First-principles data

model 3 of the polar SiO2/4H-SiC interfaces, Si atom (bonded to 4 C at 1.85 to 1.90 Å; 3.6 Å from the defect's centre; 5.8 Å into the 4H-SiC from the interface at the Si face (0001) of 4H-SiC) at interstitial H (charge -1; 7.0 Å into the 4H-SiC from the interface at the C face (000-1) of 4H-SiC) in a stack; r²SCAN ΔSCF on HSE06 geometries (remark: atoms' shifts narrowly missed their lab check; one small model of the interface; the frozen core made Si's shifts 12% too large in test molecules); core-level Si 2p binding-energy shift (relative to the same atom without the defect) -0.41 eV
SiO2 on Si(001) under 1.5% biaxial tension, Si atom (bonded to 2 O at 1.68 to 1.86 Å and 2 Si at 2.38 Å; 4.7 Å from the defect's centre; 2.2 Å into the Si from the interface) at a Si vacancy (charge +2; 2.1 Å into the Si from the interface) in a stack; HSE06 ΔSCF (remark: atoms' shifts narrowly missed their lab check; one small model of the interface; atoms move off their sites; the frozen core made Si's shifts 12% too large in test molecules); core-level Si 2p binding-energy shift (relative to the same atom without the defect) 2.18 eV